With DFT-r2SCAN, we obtain for amorphous Hf1O1.71N0.19 on InGaAs2 (remark: a learned potential made the glass; this method failed its lab check) a dielectric film density of 9.211 g/cc and an insulator's high-frequency relative permittivity ε_∞ of 4.431.
With r²SCAN+rVV10, we obtain for Pm-3n Nb3Ge(110) on P-3m1 Ba3MgNb2O9(11-20) (remark: this method failed a lab check: work of separation) a W_sep of 1.95 J m-2.